1. the reaction Ru(dmbd)(CO)3* → Ru(CO)3* + dmbd* on Ru(10-15) precovered with 5.9 O per nm², 1.69 nm² cell, dmbd: 2,3-dimethylbutadiene: rev-vdW-DF2 (remark: this method missed its lab check on clean surfaces' barriers; the layer rearranges into a higher form than its reference, and a lower one may exist; the search may have missed a lower arrangement of the layer; a lower path, on which other bonds change too, may exist; DFT didn't follow the whole path) E_TS − E_IS, with the adsorbed reactant as initial state 1.16 eV, E_TS − E(gas-phase reactant) -2.08 eV
2. a-HfO2/a-SiO2 stack, added O atom (bonded to 4 Hf at 2.09 to 2.29 Å; 1.8 Å into the amorphous HfO2 from the interface) at interstitial O (charge 0; 1.8 Å into the amorphous HfO2 from the interface) in a stack: HSE06 ΔSCF (remark: atoms' shifts narrowly missed their lab check; one small model of the interface; includes a wider rearrangement of the stack; atoms move off their sites) O 1s chemical shift from the average binding energy in the bulk-like region of the amorphous HfO2 in the absence of the defect 0.46 eV
3. (-111)-oriented monoclinic HfO2 after surface hydroxylation (2.3 × 10¹⁴ terminal and 2.3 × 10¹⁴ bridging OH groups/cm²), Ta atom (in C12H29N3Ta; bonded to 3 N, and to 2 O of the surface) of the adsorbed product of the step O-H* + Ta(NtBu)(NEt2)3 → O-Ta(NtBu)(NEt2)2* + HNEt2, coverage 0.76 per nm²: r²SCAN on r²SCAN+rVV10 geometries (remark: the product may have lower forms) atoms-in-molecules (AIM) charge on Ta in the ground state 2.60 e, Q_Bader of Ta (final state, incl. core-hole charge) 2.36 e, increase in the adsorbate's Bader electron population with the core hole (an overestimate of the charge transfer) 0.43
4. As_Ga substitutional defect near the Al2O3/In0.5Ga0.5As(110) interface, 0.9 Å into the In0.5Ga0.5As from interface 2, the lower (110) face of In0.5Ga0.5As against Al2O3, at a site bonded to 3 As + 1 O, Fermi level at the VBM of In0.5Ga0.5As, against grey As and α-Ga: HSE06 (remark: one site in one model; includes a wider rearrangement of the stack; not converged with the cell's size; a hybrid's energy for a metal is a doubtful reference; not checked against measurements) defect formation energy in charge state -1 1.79 eV
5. Hf2Si2O5N2 in non-crystalline form, reaction Si-N + H2 → Si-H + H-N of one molecule with one Si-N bond, at one 1.69 Å bond picked as typical, with the attacked Si bonded to 2 O and 2 N, and the leaving N to 3 Si at angles of 120° and 151° to the bond: transition-state theory on r²SCAN+rVV10 (remark: not checked against measurements; a learned potential made the glass; other bonds change too; the attacked bond doesn't fully break; no tunnelling or back reaction) lg A at 25 °C (prefactor A in s⁻¹, incl. ZPVE contribution) 11.1, lg A at 400 °C (prefactor A in s⁻¹, incl. ZPVE contribution) 11.1, lg A at 900 °C (prefactor A in s⁻¹, incl. ZPVE contribution) 11.0
6. C transport along the Σ7 symmetric tilt grain boundary of fcc Ir (boundary plane (321), tilt axis [-111]): RPBE (remark: the same calculation in r2SCAN missed its lab check) [-111] diffusion activation energy, migration plus any defect formation 0.65 eV, [1-45] diffusion activation energy, migration plus any defect formation 1.05 eV, activation energy difference relative to bulk diffusion, along the easiest direction -0.84 eV, effective boundary activation energy with segregation, Q_gb + E_seg, minus the bulk activation energy (lowest-Q direction) -2.11 eV
7. 4H-SiC, gallium–beryllium complex (Ga_{Si}–Be_{Si}), in its lowest form at each charge: HSE06 (remark: the spin is unsure; the pair may not be bound; not checked against measurements) (1-/2-) double acceptor level above the valence band 1.00 eV, pressure coefficient of the (-1/-2) transition level relative to the valence band maximum 3 meV/GPa, pressure coefficient of the depth of the (-1/-2) charge transition level below the conduction band edge 0 meV/GPa
8. hydroxylated rutile-phase SnO2(110) with 4.7 on-top OH and 4.7 bridging OH per square nanometre, surface Sn atom (bonded to 5 O, and to N of the adsorbate; 1.9 Å below the adsorbate-free surface's top heavy atom) beside the adsorbed product of the step OH* + N2H4 → NHNH2* + H2O, coverage 0.78 per nm²: PBEsol ΔSCF on r²SCAN+rVV10 geometries (remark: its lab check passed, but had no case like this; its calibration, in a metal, may not carry over; the product may have lower forms) Sn 3d5/2 BE (vs. E_vac of the adsorbate-free surface, one-point calibration to experiment) 491.74 eV
9. gas-phase dissociative ionization e⁻ + Ru(CO)4(py) → Ru(CO)3(py) + CO⁺ + 2 e⁻, py: pyridine: B2GP-PLYP-D3(BJ)//ωB97X-D3(BJ) (remark: not checked against measurements) thermochemical threshold at 0 K 15.19 eV
10. sapphire (Al2O3), vacancy–carbon complex (v_{Al}–C_{Al}), charge 0, spin 1, about C1 symmetry, nucleus: Al with 6 O at 1.81 to 2.05 Å, 10.75 Å from the atom with the most spin: DD-PBE0 on HSE06 geometries (remark: the ground state is unsure; the isotropic part lacks core polarization) a_iso(²⁷Al) -11.0 MHz, b(²⁷Al) = (A_∥ − A_iso)/2 0.51 MHz
11. ZnO [P6_3mc], wurtzite structure, in uniaxial strain normal to (10-10), lateral lattice held: r2SCAN (remark: on a k-mesh that may miss the band edges) calculated band-gap energy at 0% tensile elongation 1.23 eV, calculated band-gap energy at 1.2% tensile elongation 1.20 eV, calculated band-gap energy at 3% tensile elongation 1.16 eV, calculated band-gap energy at 6% tensile elongation 1.09 eV, calculated band-gap energy at 9% tensile elongation 1.00 eV, calculated band-gap energy at 12% tensile elongation 0.91 eV
12. amorphous indium gallium oxide (In:Ga = 1:5 in atomic ratio) with interstitial hydrogen, 180-atom sample no. 1: HSE06 + transition-state theory with r²SCAN prefactors (remark: a learned potential made the glass; the activation energy is too high, to judge by measurements) log10 D (cm²/s) at 100 °C, E_F at the CBM, with trapping in charge state -1 -20.0
13. Q³ α-cristobalite SiO2(101) surface (4.9 SiOH nm⁻²), band of the umbrella of CH3 bonded to C (2 modes per cell) at the reacting site after the step O-HfCl3* + iPrOH → O-HfCl2(OiPr)* + HCl (earlier: HfCl4 binds at O-H and loses Cl as HCl), 1.6 nm² cell: PBEsol (remark: not checked against measurements; another conformer than in r2SCAN+rVV10; the product may have lower forms; rough, from few k-points) absolute IR intensity A per cell (E ∥ surface, both directions summed) 37 km/mol
14. ordered Ga0.875Al0.125As [F-43m], tungsten interstitial defect, an ordered alloy: HSE06 (remark: a lower state may be missing; spin-orbit coupling matters here, and is left out; less sure for a partly filled d or f shell; this method missed its lab check) (2+/1+) double donor level above the valence band 0.44 eV, (2+/1+) double donor level below the conduction band 1.04 eV, (1+/0) donor level above the valence band 0.91 eV, (1+/0) donor level below the conduction band 0.57 eV
15. Sn–O bond cleavage in Sn(OH)3-OSn(OH)3 (a cluster model of SnO2) by HF together with H3O⁺ in aqueous solution, 3 further explicit waters, etchant at 1 mol/L, its parts already together, an alternative to the lowest path found, a path on which the metal first binds the new group: ωB97M-V/SMD//B3LYP-D4 (remark: this method missed its lab check; the metal has fewer neighbors than in many solids, so may react far more easily than its film; the metal may hold too few waters; ωB97M-V's barriers on metals are below measured ones; forms with a further bridge, which can be much lower, were left out) largest free energy barrier at 25 °C measured from the reactants or any preceding minimum 46.8 kJ mol⁻¹
16. gaseous Mn(SiH3)(CO)5⁺, doublet, cation of: pentacarbonyl(silyl)manganese: ωB97X-D3(BJ) Mn-Si internuclear distance 2.648 Å, minimum center–ligand bond length r(Mn–C) 1.910 Å, longest Mn–C distance from the central atom to a ligand 2.004 Å, minimum bond angle θ(C–Mn–C) 89 deg, ∠(C–Mn–C)_max 172 deg, smallest C–Mn–Si bond angle 72 deg
17. indium gallium oxide (amorphous, 1 In per 2 Ga), O atom (bonded to 1 In and 2 Ga; 2.93 Å from the defect) at an O vacancy with one H 3.4 Å away (charge +1; as H on metal; the missing O was bonded to 1 In and 3 Ga; the metals nearest to the vacant site are Ga at 1.8 Å, Ga at 2.0 Å, Ga at 2.2 Å, In at 2.7 Å and Ga at 3.3 Å): HSE06 on r²SCAN geometries (remark: such values missed their lab check; a learned potential made the glass) ¹⁷O quadrupolar coupling constant C_Q 4.66 MHz
18. ordered Mg0.5Zn0.5O [Pmc2_1], molybdenum incorporated on the zinc sublattice, an ordered alloy: HSE06 (remark: this charge state isn't settled) shortest Mo–O separation, defect charge 0 1.96 Å, Mo off-site displacement, q = 0 0.36 Å
19. gas-phase dissociation Sn(dmae)2⁺ → Sn(dmae) + dmae⁺ (rearranged), dmae: 2-dimethylaminoethoxo: ωB97M-V//ωB97X-D3(BJ) (remark: not checked against measurements) dissociation energy (T = 0 K) 1.89 eV
20. RuAl [Pm-3m], randomly placed interstitial B atoms, 6.1 per 100 lattice sites, atoms at rest, averaged over directions: PBEsol + Kubo-Greenwood (remark: not checked against measurements) ρ_res 18.8 micro-ohm cm, residual electrical resistivity normalized by defect concentration 3.1 μΩ cm per % of sites
21. ZnInGaO4 [R3m], boron incorporated on the indium sublattice, ordered model, charge +3, 1 unpaired electron, B relaxed off the site: HSE06 on-site IFC of B (softest axis) 23.4 eV/Å², intermediate principal value of the onsite force-constant tensor Φ_ii of the boron atom 26.5 eV/Å², on-site force constant of B along the stiffest direction 29.1 eV/Å²
22. near-interface N_O in an a-HfO2/a-InGa3Zn2O8 stack, 1.9 Å into the amorphous HfO2 from interface 1, at a site bonded to 3 Hf + 1 Zn: HISS (remark: one site in one model; a metastable level in HSE06; includes a wider rearrangement of the stack; not converged with the cell's size; the same calculation in HSE06 missed its lab check) thermodynamic transition level ε(+4/+3) relative to the valence band maximum of amorphous InGa3Zn2O8 3.65 eV
23. Be-doped Si (Fd-3m, 3.9×10²⁰ cm⁻³, 0.781 at.% substitutional Be), periodic array of neutral dopants, at the undoped r2SCAN lattice: r2SCAN (remark: not checked against measurements) calculated energy gap change attributable purely to doping-induced lattice strain -0.005 eV
24. β-Si3N4(0001) with 6.0 F and 6.0 NH per nm², surface F atom (bonded to Si, and to Zr of the adsorbate; level with the adsorbate-free surface's top heavy atom) beside intact adsorbed ZrCl4, coverage 0.67 per nm²: r²SCAN+rVV10 bonded F–Si distance 1.63 Å, distance from surface F to the bonded Zr atom of the adsorbate 2.42 Å
25. reaction NiCp(NO)* → Ni(cyclo[CCHCHCHCH])(NO)* + H* on Al/Ni-terminated NiAl(110) precovered with 3.0 (Cp) per nm², 1.64 nm² cell: r²SCAN+rVV10//rev-vdW-DF2 (remark: the same calculation in rev-vdW-DF2 missed its lab check on clean surfaces' barriers; the clean surface's cell may differ in width) TS energy shift, covered minus clean surface, gas-referenced 0.93 eV
26. clean C54-TiSi2(001) slab, surface Ti atom (bonded to 7 Si, and to O of the adsorbate; level with the adsorbate-free surface's top heavy atom) beside intact adsorbed HCHO, coverage 0.64 per nm²: r²SCAN on r²SCAN+rVV10 geometries (remark: the thin slab distorts; the surface is metastable, as it has a lower form) atoms-in-molecules (AIM) charge on Ti in the ground state 1.30 e, Q_Bader of Ti (final state, incl. core-hole charge) 0.90 e
27. indium zinc oxide (amorphous, 5 In per 1 Zn), O atom (bonded to 4 In at 2.11 to 2.19 Å), defect-free, quenched sample 3: HSE06 on r²SCAN geometries (remark: such values missed their lab check; a learned potential made the glass; the sign means little, as η is near 1) ¹⁷O quadrupolar coupling constant C_Q -1.23 MHz
28. gaseous Nb(SiHCl2)Br4: ωB97X-D3(BJ) μ_tot 0.84 D
29. amorphous oxide with a metal composition of In:Ga:Zn = 5:1:6, O atom (neighbours Ga at 1.86 Å (which has 4 O), Ga at 1.92 Å (3 O), In at 2.11 Å (6 O); 3.03 Å from the defect) at an O vacancy with one H 2.7 Å away (charge -1; as H on metal; the missing O was bonded to 1 In, 1 Ga and 1 Zn; the metals nearest to the vacant site are Ga at 1.6 Å, Zn at 1.7 Å, In at 2.3 Å, Zn at 3.2 Å and Zn at 3.7 Å): LAK on r²SCAN geometries (remark: such values missed their lab check; a learned potential made the glass; it may ionize in a larger cell; metals trap two of the electrons, and in HSE06 such forms are almost never as stable as charge +1) ¹⁷O quadrupolar coupling constant C_Q 4.89 MHz, EFG asymmetry parameter η 0.43
30. bare NiSi(010), in the setting Pnma, whose b is the shortest axis, F atom (in F4Ta; bonded to Ta; one of 3 alike) of reacted TaF5 (split into F4Ta (on Si) and F (on Si)), coverage 0.89 per nm²: r²SCAN on r²SCAN+rVV10 geometries (remark: the thin slab distorts; the surface is metastable, as it has a lower form; other products may be lower) atoms-in-molecules (AIM) charge on F in the ground state -0.68 e, Q_Bader of F (final state, incl. core-hole charge) -0.01 e, increase in the adsorbate's Bader electron population with the core hole (an overestimate of the charge transfer) 0.73
31. chlorine substituting for oxygen in amorphous gallium zinc oxide with Ga:Zn = 1:1, mean over sites: HSE06 (relaxed in HSE06) (remark: a learned potential made the glass; not checked against measurements; a lower hop is often missed; one hop doesn't show how mobile it is) lowest energy barrier for one Cl jump between sites at charge state +1 1.59 eV
32. near-interface Si_Al in an a-Al2O3/a-SiO2 stack, 4.9 Å into the amorphous Al2O3 from interface 2, at a site bonded to 5 O: HSE06 (remark: one site in one model) total spin magnetic moment (q = +1) 0.00 μ_B, d_min of the Si atom (bond to O, q = +1) 1.607 Å, Q(Si) from IAO analysis, charge state +1 1.77 e